Computed values

| Formula | Case | Theory | Remark | Result |
|---|---|---|---|---|
| beta-Si3N4 | As incorporated on the Si sublattice, charge -2, spin 1/2, about C1 symmetry, nucleus: N with 2 Si at 1.64 Å, 2.46 Å from the atom with the most spin | r²SCAN on HSE06 geometries | this charge is never the stable one; in a test radical the isotropic part was over 25% off the all-electron value | ¹⁴N Fermi contact hyperfine constant 47.2 MHz; ¹⁴N dipolar HFCC A_dip (A∥ = A_iso + 2A_dip) 6.18 MHz |
| wurtzite GaN | B–B complex (B_Ga–B_Ga), charge +1, spin 1/2, about C1 symmetry, nucleus: N with 1 B at 1.60 Å and 2 Ga at 2.00 to 2.01 Å, with the most spin | DD-PBE0 on HSE06 geometries | - | ¹⁴N Fermi contact hyperfine constant 30.6 MHz; ¹⁴N dipolar HFCC A_dip (A∥ = A_iso + 2A_dip) 37.9 MHz; CQ(¹⁴N) 3.88 MHz; Voronoi atomic spin population ρ 0.810 electrons |
| wurtzite AlN | B incorporated on the Al sublattice, charge +1, spin 1/2, about Cs symmetry, nucleus: N with 1 B at 1.53 Å and 3 Al at 1.96 to 1.98 Å, 3.21 Å from the atom with the most spin, mean of 2 alike | HSE06 | - | ¹⁴N Fermi contact hyperfine constant 1.04 MHz; ¹⁴N dipolar HFCC A_dip (A∥ = A_iso + 2A_dip) 0.98 MHz; CQ(¹⁴N) -1.27 MHz; η 0.79; Voronoi atomic spin population ρ 0.015 electrons; s-orbital spin population in the atom's PAW sphere 0.001 electrons |